Mg$_4$As$_3$ (space group I$\bar{4}$3d), $\mathrm{Mg_{i}}^{×}$, 56 atoms/cell by r²SCAN+rVV10 → electronic density of states near the Fermi level (within about 0.4 eV) 0.281 states/eV per atom
Rb$_2$CaCdF$_6$ (space group Fm$\bar{3}$m), $\mathrm{V_{Cd}}^{×}$, 40 atoms/cell by HSE06 → calculated largest gap near E$_F$ 4.966 eV, calculated E$_{LUMO}$ − E$_{HOMO}$ 1.422 eV, net spin magnetic moment per cell 2 μ_B, largest local magnetic moment (spin contribution) 0.302 μ_B